DFT results

Within r²SCAN, YMg3Zn8 (R3m) is found to have a formation energy from the elements of -0.2 eV/atom. Within r²SCAN, Ca2Ag4Al3 (Cmce) is found to have a reflectivity for light of wavelength 450 nm of 67 %, a reflectivity for light of wavelength 550 nm of 73 %, a reflectivity for light of wavelength 633 nm of 74 % and a reflectivity for light of wavelength 650 nm of 74 %. TiNb5Sb2 (P-4m2) was studied in r²SCAN, where its magnitude of C_Q(Sb) equals 14.7 MHz and its highest Sb NQR frequency equals 4.38 MHz. Within r²SCAN, CaAg5In7 (Imm2) is found to have a nearest-neighbour bond length d(Ag–In) of 2.85 Å, a closest Ag–Ag contact distance of 2.89 Å, a closest In–In contact distance of 2.99 Å and a nearest-neighbour bond length d(Ca–In) of 3.38 Å. Hf2VAuN (P4/mmm) was studied in r²SCAN, where its 2p-projected electron count per N site in the occupied bands equals 4.1 and its occupied N 2p band center relative to the Fermi level equals -5.77 eV. NbRuPtGa (I-4m2) was studied in r²SCAN, where its ω_p equals 2.11 eV, its √⟨v_F²⟩ equals 3.91 ×10⁵ m/s, its ρ·λ equals 49.7 ×10⁻¹⁶ Ω m², its plasma frequency along the direction where it is lowest equals 1.61 eV, its maximum Drude plasma frequency equals 2.87 eV and its ρ_0λ along the best axis equals 26.5 ×10⁻¹⁶ Ω m². Within r²SCAN, CoSnSb (F-43m) is found to have an imaginary part of the dielectric constant due to interband transitions at 3 eV of 14 and an imaginary part of the dielectric constant due to interband transitions at 5 eV of 7.8. Within r2SCAN+U, Sr18Ni13O42 (P1) is found to have a computed band-gap energy of 1.1 eV.